Computed values

We ran HSE06 on r2SCAN geometries on an O atom (bonded to 3 Ga; 2.69 Å from the defect) at an O vacancy (charge 0; the missing O was bonded to 3 Ga; nearest metals Ga at 1.4 Å, Ga at 1.7 Å, Ga at 2.1 Å, Ga at 3.5 Å and Ga at 3.5 Å) in a-InGaZnO (In:Ga:Zn = 1:3:2) (remark: such values missed their lab check; a learned potential made the glass) and found that its ¹⁷O quadrupolar coupling constant C_Q is 5.00 MHz. When H in an interstitial position in 4H-SiC (net spin 0 μB at charge +1 and 1 μB at charge 0) is calculated with HISS (remark: one charge is never the lowest (negative U); one vibration describes it poorly; from an extrapolated curve; such barriers missed their lab check, and real ones can be far lower), the classical electron-capture energy barrier from the crossing of the configuration-coordinate curves, initial charge +1 is 0.20 eV, the Marcus electron-capture barrier, q = +1 is 0.20 eV and the Marcus activation energy for hole capture by the defect in charge state 0 is 0.02 eV. When a two-atom system of uncharged B and Cr in free space (lowest electronic state found, relative to the separate atoms) is calculated with scalar-relativistic ωB97M-V (remark: not checked against measurements), the E_int at R = 0.8 Å is 52.52 eV, the E_int at R = 0.9 Å is 29.82 eV, the E_int at R = 1 Å is 17.10 eV, the E_int at R = 1.1 Å is 9.888 eV, the E_int at R = 1.2 Å is 5.525 eV and the E_int at R = 1.3 Å is 2.836 eV. When an In atom (bonded to 6 O at 2.13 to 2.28 Å) in amorphous indium zinc oxide with an atomic In:Zn ratio of 1:1 (defect-free, quenched sample 4) is calculated with HSE06 on r2SCAN geometries (remark: such values missed their lab check, which had only other elements; a learned potential made the glass; the sign means little, as η is near 1), the ¹¹⁵In nuclear quadrupole coupling constant (C_Q) is 94 MHz. We ran r2SCAN-D4//ωB97X-D3(BJ) on the gas-phase dissociative electron attachment e⁻ + AlMe3(NH3) → AlMe2(NH3) + CH3⁻ (remark: not checked against measurements) and found that its thermodynamic threshold energy at 0 K is 3.50 eV. When the reaction O-H* + MoOCl4 → O-MoOCl3* + HCl at a full inhibitor layer of butylphosphonic acid (bound by BuPO3H2 + OH* → PC4H10O3* + H2O; 3.4 per nm²), less one molecule per cell, on a-SiO₂ (4.1 OH/nm²) (1.45 nm² cell, gas at 10 Pa) is calculated with transition-state theory on optB88-vdW//r2SCAN+rVV10 (remark: not checked against measurements; one patch of a glass that a learned potential made; the slab has a lower form; with estimated vibrations), the log10 of the rate constant from the adsorbed state in s⁻¹ at 400 °C is -3.1. We ran RPBE on Al substitution for Si at the (101) TB in MnP-type NiSi (one solute atom per 1.01 nm²) (remark: not checked against measurements) and found that its solute segregation energy to the energetically preferred site from a substitutional site in bulk NiSi (negative if bound) is -0.13 eV. When NH₂* + O* → NH* + OH* on CoSi₂(110) (Co/Si termination) is calculated with r2SCAN+rVV10//rev-vdW-DF2 (remark: the same calculation in rev-vdW-DF2 missed its lab check), the E_a relative to separately adsorbed reactants is 0.74 eV. We ran rev-vdW-DF2 on the Si-terminated PtSi(011) slab with Cl substituted at one Si site 3.1 Å below the surface (axes b < a < c) (remark: this method missed its lab check on pure metals) and found that its incorporation energy of Cl in place of Si (Cl supplied by gaseous HCl minus ½ H₂, displaced atom going to crystalline Si) is 3.14 eV and its segregation energy relative to the equivalent site 5.1 Å below the surface (negative if this site is favored) is 0.13 eV. When gold impurity atoms dissolved in TaC [Fm3̄m, no. 225] (rich limits set by the pure elements or spontaneous vacancies, ignoring other compounds) is calculated with r²SCAN (remark: not checked against measurements), the Q_int (equilibrium, Ta-rich, from the most stable site) is 8.77 eV and the Q_int (equilibrium, C-rich, from the most stable site) is 8.30 eV. When baddeleyite-type (P21/c) Hf₀.₅Zr₀.₅O₂ with 12.5% W substitution and 6.25% charge-compensating vacancies, both as a share of cation sites (stress-free, one quasi-random Zr14Hf12W4O64 cell) is calculated with r2SCAN+rVV10, the average AIM (Bader) charge of W is 3.09 e, the average AIM (Bader) charge of Hf is 2.72 e, the average AIM (Bader) charge of Zr is 2.69 e and the average AIM (Bader) charge of O is -1.29 e. We ran HSE06 ΔSCF on a C atom (bonded to 3 Si at 1.80 Å; 0.0 Å from the defect's centre; 0.7 Å into the 4H-SiC from the interface at the C face (000-1) of 4H-SiC) at a C dangling bond (backed by three Si) (charge -1; 0.7 Å into the 4H-SiC from the interface at the C face (000-1) of 4H-SiC) in a stack of SiO₂ on the polar planes of SiC (4H polytype, model 3) (remark: atoms' shifts narrowly missed their lab check; one small model of the interface) and found that its ΔBE (C 1s, same atom, with defect minus without) is -2.45 eV. When Mg and Ti co-doped wurtzite Al₀.₆₇Sc₀.₃₃N (4.17% and 4.17% of cation sites, respectively) (stress-free, one quasi-random Al28Sc16Ti2Mg2N48 cell, single domain) is calculated with r2SCAN+rVV10, the e33^clamped-ion is -0.52 C/m², the relaxed-ion minus clamped-ion piezoelectric constant e33 is 3.23 C/m² and the clamped-ion elastic stiffness constant c33 is 350 GPa. When the formation of Br⁺ and GeO by cleavage of the rearranged molecular ion GeOBr⁺ in the gas phase is calculated with ωB97M-V//ωB97X-D3(BJ) (remark: not checked against measurements), the D(0 K) is 3.77 eV. When Sc-doped rocksalt GaN with 29.2% of the cation sites substituted (stress-free, one quasi-random Ga34Sc14N48 cell) is calculated with r²SCAN (remark: the same calculation in r2SCAN+rVV10 missed its lab check), the energy relative to the wurtzite-type (B4) structure is 466.4 meV per formula unit. We ran transition-state theory on HSE06-D3(BJ)//r2SCAN+rVV10 on the reaction Mo(CO)6 → Mo(CO)5* + CO at a full inhibitor layer of butyltrihydroxysilane (bound by Si(nBu)(OH)3 + OH* → SiC4H11O3* + H2O; 3.6 per nm²), less one molecule per cell, on a-Al₂O₃ (7.2 OH/nm²) (1.11 nm² cell, gas at 10 Pa) (remark: not checked against measurements; one patch of a glass that a learned potential made; the slab has a lower form; with estimated vibrations) and found that its log10 of the rate constant from the adsorbed state in s⁻¹ at 250 °C is -12.0. We ran r2SCAN with semicore states on a Ga atom (bonded to 4 O at 1.83 to 1.88 Å) in a-InGaZnO₄ (cooling rate 270 K/ps) (defect-free, quenched sample 3) (remark: such values missed their lab check; a learned potential made the glass) and found that its ⁷¹Ga NMR quadrupolar coupling parameter C_Q is 15.4 MHz. We ran rev-vdW-DF2 on r2SCAN+rVV10 geometries on one Xe atom in hydrogenated amorphous silicon carbonitride (a-SiCN:H, 39 at.% H, Si₃₆N₂₂C₂₈H₅₄ cell) (at one cell's bottleneck, centred 1.57 Å from the nearest atom of the undisturbed glass, closest contact Xe to H 2.81 Å) (remark: not checked against measurements; the glass is a bond-switching model) and found that its activation energy of permeability (peak of the lowest-barrier path across the glass, gas-phase reference) is 0.53 eV and its E_a for diffusion (highest transition state on the easiest route through the glass vs. the most stable site) is 0.87 eV. When the gas-phase reaction AlH2Cp → AlH + CpH is calculated with RPBE//PBE0-D3(BJ) (remark: the same calculation in ωB97M-V missed its lab check), the Δ_rH(298 K) is 171.0 kJ/mol. We ran GGA-PBEsol on randomly distributed O interstitials in Mo₃Al [Pm3̄n, no. 223] (6.2 per 100 lattice sites) and found that its mass per unit volume is 8.60 g/cc and its ΔV/V_0 vs. the defect-free crystal with equal site count (uncertainty ≥ 0.5 percentage points) is 4.1 %. We ran r2SCAN+rVV10 on Hf₀.₅Zr₀.₅O₂ in the tetragonal P42/nmc structure with Dy replacing 18.8% of the cations, charge-balanced by vacancies on 4.69% of the O sites (stress-free, one quasi-random Hf13Zr13Dy6O61 cell) (remark: this method missed its lab check; the polar phase is strongly distorted; a more distorted form of the stress-free polar phase is lower; the tetragonal cell is distorted, and is tetragonal only on average; nearer to cubic than to tetragonal) and found that its energy difference from the polar Pca2_1 phase, E − E(Pca2_1) is -75.4 meV per formula unit. When the gas-phase dissociative electron attachment e⁻ + MoO(NMe2) → MoO⁻ + NMe2 is calculated with B2GP-PLYP-D3(BJ)//ωB97X-D3(BJ) (remark: not checked against measurements; a ground state's spin is unsure), the thermodynamic threshold energy at 0 K is 2.72 eV. We ran ωB97M-V//r2SCAN+rVV10 on the ligand transfer O* + Hhfac → O-H* + hfac*, which hands hfac to a top Mg atom (originally bonded to 5 O) on bare MgO(100) surface (1.41 nm² cell) (remark: not checked against measurements) and found that its reaction energy relative to the separated reactants is -2.17 eV. We ran PBEsol on r2SCAN geometries on one impact of a neutral 50 eV Ar atom on Si(100)-(2×1), with one Cl on each dimer atom (incident along the normal, aimed at a point 0.1 Å from the highest atom, which is Cl, on a line that passes 0.10 Å from Cl 1.9 Å above the top and 0.67 Å from Si at the top, slab at 0 K, at the moment of the greatest force on the projectile) (remark: not checked against measurements; one trajectory, not a mean) and found that its potential energy U, with U = 0 for the slab at rest and the projectile infinitely far away is 25.39 eV. We ran ωB97M-V/C-PCM//B3LYP-D4 on the aqueous cleavage of the Si-N bond of Si(NHSiH3)2(OH)-NHSiH3 (a cluster model of silicon nitride) by NH2OH (by its O) (3 further explicit waters, etchant at 1 mol/L, an alternative to the lowest path found, associative path) (remark: this method missed its lab check; ωB97M-V's Si-N barriers are far below those from measured etch rates) and found that its Gibbs free energy barrier at 25 °C (largest rise from the reactants or any preceding minimum) is 78.1 kJ/mol. We ran r2SCAN+rVV10 on HfO₂ with the monoclinic P21/c structure and 6.25% cationic substitution by Si (clamped to the polar phase's (111) plane at +3% biaxial strain, in its own lowest orientation, one quasi-random Hf30Si2O64 cell) and found that its average AIM (Bader) charge of Si is 3.28 e, its average AIM (Bader) charge of Hf is 2.72 e and its average AIM (Bader) charge of O is -1.38 e. We ran PBEsol on HSE06 geometries on the model's 35 Si atoms bonded to four O in the amorphous SiO2 in a stack of a-SiO₂/a-InGaZnO₄ stack (model 2) (remark: atoms' shifts narrowly missed their lab check; one small model of the interface; the frozen core made Si's shifts 12% too large in test molecules) and found that its mean initial-state Si 2p binding energy shift relative to the average in the amorphous SiO₂ interior is -0.06 eV, its minimum initial-state Si 2p core-level shift relative to the mean line inside the amorphous SiO₂ is -0.89 eV and its maximum initial-state Si 2p binding energy minus the corresponding average inside the amorphous SiO₂ is 0.62 eV. We ran r2SCAN+rVV10 on the reaction SiHCl3(g) → SiHCl2* + Cl* (dissociative adsorption) at the two atoms of one dimer (bare Si and bare Si) on otherwise H-covered Si(001)-2×1, with one P atom just under the site (2.36 nm² cell) and found that its interatomic distance of the newly created Si-Si bond in the reaction product is 2.34 Å and its Cl-Si bond length of the newly formed bond in the product is 2.08 Å. We ran r2SCAN+rVV10 on Al-doped antipolar orthorhombic Pbca ZrO₂ with 6.25% Al on the cation sites and 1.56% charge-compensating O vacancies on the O sites (stress-free, one quasi-random Zr30Al2O63 cell) and found that its ECN(Al) is 4.8, its mean Al bond length is 1.906 Å, its ECN(Zr) is 6.7, its mean Zr bond length is 2.143 Å, its ECN(O) is 3.3 and its mean O bond length is 2.124 Å. We ran HISS on the fluorine-on-oxygen substitutional defect in amorphous indium-gallium-zinc oxide (In:Ga:Zn molar ratio of 1:1:4) (at an O site originally bonded to Zn at 1.97 Å, Zn at 1.97 Å, In at 2.08 Å, In at 2.48 Å) (remark: a learned potential made the glass; not checked against measurements; one site in one model) and found that its E_c − ε(+/−) is -0.58 eV. We ran r2SCAN+rVV10 on WCl₆ on clean monoclinic ZrO₂(1̄11) (coverage 0.75 per nm², intact) (remark: not checked against measurements; at best metastable, as a reacted form is lower in r2SCAN+rVV10; a bond of the surface opens) and found that its E_ad (negative values indicate attraction to the surface) is -1.76 eV. We ran PBE0-D3(BJ)//ωB97X-D3(BJ) on the product complex of the gas-phase silylation Rh(EtCp)(CO)2 + SiH4 → Rh(SiH3)(CO)2 + EtCpH (singlet; EtCpH: 1-ethylcyclopentadiene) (remark: not checked against measurements) and found that its enthalpy relative to the separated reactants at 298 K is 10.2 kJ/mol.